Calculated properties

Task: estimate the PBEsol result for ReWCr10 (No. 2) (+3% biaxial strain parallel to (001)).
Answer: density of states N(E) averaged over approximately EF ± 0.4 eV 0.936 states/eV per atom, E_strained − E_unstrained 32.06 meV atom⁻¹ and average in-plane stress (tensile positive) 13.50 GPa

Task: estimate the r2SCAN result for Mn6S3SeTe2 (Cm) (on the lattice of Zn6S3SeTe2) (remark: doubtful: the cells may differ in a second way, such as a distortion that only some of them made, so their differences needn't come from the stated change).
Answer: density of states N(E) averaged over approximately EF ± 0.4 eV 0.331 states/eV per atom, spin polarization around the Fermi energy 27.66 % and largest local magnetic moment (spin contribution) 4.384 μB

Task: estimate the LDA result for UPd2Si2 (No. 139) (+1.2% biaxial strain parallel to (001)).
Answer: density of states N(E) averaged over approximately EF ± 0.4 eV 1.557 states/eV per atom, E_strained − E_unstrained 3.177 meV atom⁻¹ and average in-plane stress (tensile positive) 2.312 GPa

Task: estimate the r2SCAN result for Fe9Al8In4 (P1) (+2.25% biaxial strain in the (100) plane).
Answer: density of states N(E) averaged over approximately EF ± 0.4 eV 0.422 states/eV per atom, spin polarization around the Fermi energy -38.83 % and largest local magnetic moment (spin contribution) 2.626 μB